Simulation summary

Calculations on gaseous MoOCl(OH) (name: chloro(hydroxo)oxomolybdenum) with ωB97M-V without VV10//ωB97X-D3(BJ) (remark: not checked against measurements) yield an electronic contribution to the mean static polarizability of 8.91 Å3.